First-principles data

At the ωB97M-V/SMD//B3LYP-D4 level, the aqueous cleavage of the Ge-Si bond of Ge(SiH3)(OH)2-SiH3 (a cluster model of SiGe) by HF (1 further explicit water, etchant at 1 mol/L, direct path with no adduct) (remark: this method missed its lab check; ωB97M-V's barriers for Ge and SiGe are far above those from measured etch rates) shows a Δ‡G at 25 °C (greatest increase from the reactants or any preceding local minimum) of 192.2 kJ/mol, a common logarithm of the transition-state theory (TST) rate per bond per second in 1 molar etchant at 25 °C of -20.9 and a per-bond log_10(k_TST/L mol⁻¹ s⁻¹) at 25 °C in the dilute limit of -20.9.
According to HSE06 on r2SCAN geometries, an O atom (bonded to 3 In and 1 Ga at 1.98 to 2.28 Å) in amorphous In-Ga-Zn oxide (In:Ga:Zn = 2:3:1) (defect-free, quenched sample 8) (remark: such values missed their lab check; a learned potential made the glass) has a C_Q (e²qQ/h) of ¹⁷O of -2.63 MHz.
According to HSE06-D3(BJ) on r2SCAN+rVV10 geometries, a HfSSe (S-Hf-Se from the bottom) on HfSe2 bilayer in AbC BcA stacking (bottom-up stacking notation, uppercase anions, strained into a commensurate 1×1 cell) (remark: not checked against measurements) has a potential step (top vacuum minus bottom vacuum) of -79.0 mV.
At the HSE06 level, a substitutional Ni impurity at the Mg site in cubic ordered Mg0.125Zn0.875Se in No. 216 (alloy with an ordered atomic arrangement) (remark: this method missed its lab check on levels) shows an emission FWHM at 300 K for hole capture in charge state -1 of 0.25 eV.
According to r2SCAN+rVV10, the band of the wag of SiH2 bonded to C and Si (mixed with the umbrella of SiH3 bonded to Si; one mode per cell) at the reacting site after the step Si2H6(g) → Si2H5* + H* (at the two atoms of one dimer (bare Si and bare C)) on clean Si(001)-2×1 (2.4 nm² cell) (remark: not checked against measurements; the product may have lower forms) has an IR intensity per cell from the dynamic dipole normal to the surface of 22 km/mol.
At the r2SCAN+rVV10//rev-vdW-DF2 level, the reaction Al(C2H5)2(Cp)* → Al(C2H5)2* + (Cp)* on Al-terminated NiAl(100) (remark: this method puts whole depositions too far uphill; an adsorbate's ring lies on the surface, and has nearly left its metal) shows a reaction energy relative to isolated adsorbed species, without coadsorbate interactions of -0.66 eV.
According to r2SCAN+rVV10 on r2SCAN geometries, an extra Ti atom in hydrogenated amorphous silicon carbonitride (SiCN:H) with 21% H (charge +1, Fermi level at mid-gap, mean over cells' lowest sites) (remark: not checked against measurements; the glass is a bond-switching model; the guest binds to a flaw of the glass in some cells) has a dissolution energy relative to bulk Ti of -1.81 eV and an E_sol vs. isolated Ti atom of -6.69 eV.
At the r2SCAN level, the complex formed by a substitutional Si impurity at the Ga site and a substitutional N impurity at the P site in cubic gallium monophosphide (charge -1, Cs symmetry, local vibrational mode: the 8th highest of 8, in a phonon gap) (remark: its lab check passed, but had no case like this) shows a harm. freq. of 266 cm⁻¹ and a harmonic frequency with the defect's ²⁸Si replaced by ³⁰Si of 265 cm⁻¹.
According to r2SCAN with a full core hole, an O atom (neighbours Ga at 2.00 Å (which has 5 O), Zn at 2.01 Å (4 O), In at 2.06 Å (4 O), Zn at 2.06 Å (4 O); 1.72 Å from the defect) at an O vacancy (charge +2; the missing O was bonded to 2 In and 2 Zn; nearest metals Zn at 2.2 Å, In at 2.2 Å, Zn at 2.6 Å, In at 2.6 Å and Ga at 3.3 Å) in amorphous In-Ga-Zn-O (In:Ga:Zn = 5:1:6) (broadening width 1 eV, energies corrected to reproduce the experimental peak in ZnO) (remark: not checked against measurements; a learned potential made the glass) has an O K-edge XAS peak cross-section (1st of 2 peaks) of 1.33 Mb and an O K-edge absorption cross section at the 2nd of 2 peaks of 0.40 Mb.
According to harmonic transition-state theory on r2SCAN+rVV10//rev-vdW-DF2, the reaction Al(acac)Cl2* → Al(acac)Cl* + Cl* on Al/Cu-terminated η2-CuAl(001) (axes b < c < a) (acac: acetylacetonate) (remark: the same calculation in rev-vdW-DF2 missed its lab check on barriers; the saddle has no imaginary mode on a rigid slab) has a log10 of the forward rate coefficient in s⁻¹ at 200 °C of 11.6, a log10 of the forward rate coefficient in s⁻¹ at 300 °C of 11.7, a log10 of the forward rate coefficient in s⁻¹ at 400 °C of 11.8, a log10 of the backward rate constant in site⁻¹ s⁻¹ at 300 °C and unit coverages of 9.0 and a log10 of the reactive sticking coefficient at 300 °C of 0.0.
According to PBEsol ΔSCF on r2SCAN+rVV10 geometries, an N atom (bonded to 2 C and Hf, and to Hf of the surface; N-C 1.46 to 1.48 Å, N-Hf 2.34 Å, N-surface Hf 2.38 Å) of intact adsorbed HfCp(NMe2)3 on bare monoclinic HfO2(-111) (coverage 0.76 per nm²) (remark: not checked against measurements) has a core-level N 1s binding-energy shift relative to N bonded to 2 C and Hf in gaseous HfCp(NMe2)3, a mean over 3 such atoms of 0.34 eV.
According to G0W0@ωB97X-D3(BJ)//ωB97X-D3(BJ), gaseous BF2(OH2) (name: aquadifluoroboron) (remark: not checked against measurements) has a BE of occupied level 13 (levels counted from the highest, degeneracies grouped) of 21.1 eV, a BE of occupied level 14 (levels counted from the highest, degeneracies grouped) of 34.6 eV, a BE of occupied level 15 (levels counted from the highest, degeneracies grouped) of 36.9 eV and a BE of occupied level 16 (levels counted from the highest, degeneracies grouped) of 37.7 eV.
At the B3LYP-D4/C-PCM with no outer waters level, the uncharged aqueous species [Sr(NO3)(OH)(H2O)6] (distorted dodecahedral, singlet, ligand bound by 1 O; ligand, in any protonation state: nitrate) shows an O-H bond distance (most positive H) of 0.970 Å, a ZPE correction of 452.7 kJ/mol and a Sr coordination number of 8.
According to RPBE, Al diffusion along the coincidence-site-lattice interface between Cu(111) and W(110) (near-coincidence match 10:8, rotated through 5.3°, W layer strained in plane by -0.3% and -2.3%) (remark: the same calculation in r2SCAN missed its lab check; an idealized interface) has a migration energy of the substitutional aluminum–copper vacancy complex along [-101] of 0.81 eV and a migration energy of the substitutional aluminum–copper vacancy complex along [1-21] of 0.75 eV.
According to DD-PBE0 on HSE06 geometries, the complex formed by a H interstitial defect and a substitutional vanadium impurity at the Si site in 4H-carborundum in No. 186 (4H polytype, charge +1, spin 1/2, on the quasi-cubic site of Si, about C1 symmetry, nucleus: C with 3 Si at 1.87 to 1.88 Å and 1 V at 1.92 Å, 1.92 Å from the atom with the most spin) has an A_iso(¹³C) of -12.5 MHz, an anisotropic ¹³C HFC A_aniso (A∥ = A_iso + 2A_aniso) of 2.09 MHz and a ∫(ρ↑ − ρ↓) dV over the atom's Voronoi cell of -0.004 electrons.
At the r2SCAN+rVV10 level, the band of the C-C stretch of CH2 bonded to C and two Mo (mixed with the wag of CH2 bonded to C and two Mo; one mode per cell) at the reacting site after the step Et* → CH2=CH2* + H* (earlier: Et is adsorbed alone) on bare Mo(110) surface (1.1 nm² surface cell) (remark: such values missed their lab check in r2SCAN+rVV10; the product may have lower forms) shows a harm. freq. of 958 cm⁻¹.
At the r2SCAN+rVV10//rev-vdW-DF2 level, the reaction Al(CH3)(Cp)* → Al(CH3)* + (Cp)* on Al/Cu-terminated θ-CuAl2(101) (remark: this method puts whole depositions too far uphill) shows a reaction energy relative to isolated adsorbed species, without coadsorbate interactions of -0.13 eV.
At the harmonic transition-state theory on RPBE//rev-vdW-DF2 level, NH3* dissociation to NH2* and H* on Ir(211) with 1.6 preadsorbed methylcyclopentadienyl groups per nm² (supercell area of 1.82 nm²) (remark: any barrier to entering the layer is left out) shows a log10 γ (reaction probability per gas-phase collision with the surface, no blocking by the layer, 300 °C) of -4.5.
At the rev-vdW-DF2 level, SiCl2CH3 on a NiSi(010) surface terminated by both Ni and Si atoms (indexed with b < a < c) (remark: this method missed its lab check) shows a formation energy w.r.t. CH4(g) + SiH4(g) + HCl(g) + H2(g) of -2.57 eV.
At the r2SCAN+rVV10 level, the reaction GeH4 → GeH3* + H* (dissociative adsorption) on bare Pt(111) surface (1.07 nm² supercell) (remark: this method missed its lab check on barriers; no saddle was found) shows a forward barrier from the beginning of the reaction path of 0.00 eV.
According to r2SCAN+rVV10 with PBEsol's Born charges and ε∞, perovskite SrZrO3 with 1 Bi for Sr and 1 Na for Sr in 8 formula units (lowest arrangement found, stress-free, space group P1, pseudocubic axes a ≤ b ≤ c, single domain at 0 K and fixed strain) (remark: not checked against measurements; functionals give different space groups; the cell is polar, so this may be a frozen ferroelectric's response) has a c-axis relative permittivity between −1 and +1 MV/cm of 41.5, an induced polarization P_ind at E = 1 MV/cm (along c, stiffer polarity) of 3.51 μC/cm² and a U_stored (1 MV/cm, E ∥ c, stiffer polarity) of 1.74 J/cm³.
At the r2SCAN level, Al diffusion along the Σ11 (113)[1-10] symmetric tilt grain boundary in fcc Rh (remark: this method missed its lab check) shows an Arrhenius activation energy for diffusion along [1-10], including any point-defect formation term of 2.36 eV, an Arrhenius activation energy for diffusion along [33-2], including any point-defect formation term of 3.10 eV, a minimum activation energy over directions, referenced to bulk diffusion of -1.11 eV and a lowest grain-boundary diffusion activation energy relative to bulk, including the segregation energy of -1.20 eV.
At the harmonic transition-state theory on rev-vdW-DF2 level, H transfer to the surface (SiH3Cl* → SiH2Cl* + H*) on the Si-terminated NbSi2(10-12) slab with a preadsorbed Cl layer of 9.1 atoms nm⁻² (supercell area of 1.53 nm²) (remark: this method missed its lab check on clean surfaces' barriers; the surface itself rearranges; the layer rearranges into a lower form than its reference; an adsorbed state may be short-lived; the layer has a lower arrangement that the search missed; counts from the reactant's rearranged layer; the top may be too high, as its layer is in a higher form than the reactant's; the search may have missed a lower arrangement of the layer; may include a further rebuilding of the surface; the barrier may be far too high, as the top wasn't joined to the reactant; no saddle, as the path falls straight to the products) shows a log10 of the forward rate coefficient in s⁻¹ at 200 °C of 4.0, a log10 of the forward rate coefficient in s⁻¹ at 300 °C of 5.0 and a log10 of the forward rate coefficient in s⁻¹ at 400 °C of 5.7.
According to HSE06 ΔSCF, an O atom (bonded to 1 Ga at 1.84 Å and 2 Zn at 1.89 to 1.92 Å; 2.7 Å from the defect's centre; 1.4 Å into the amorphous InGa3Zn2O8 from the interface) at a Ga vacancy with added H (charge -2; 1.6 Å into the amorphous InGa3Zn2O8 from the interface) in a stack of amorphous Al2O3/amorphous InGa3Zn2O8 heterostructure (remark: atoms' shifts narrowly missed their lab check; one small model of the interface; includes a wider rearrangement of the stack; atoms move off their sites) has an O 1s XPS peak shift toward higher binding energy from the average position inside the amorphous InGa3Zn2O8 before the defect is introduced of -1.47 eV.